Computed values

Hg3Zn2Se5 [Cm], +2% [100] uniaxial strain / Stillinger-Weber (force field) / volume: 26.1 Å³ per atom
KRb2Ag3O6 [C2/m], C2/m ordered phase, 33% dissimilar pairs / DFT-HSE06 / volume: 17.2 Å³ per atom
C4H7BrClNS2 [Cc] / DFT-r2SCAN / volume: 13.6 Å³ per atom
Cs2InF5 [P4/mmm], (001) biaxial strain, ε = +0.75% / SevenNet-0 (machine-learned potential) / volume: 25.4 Å³ per atom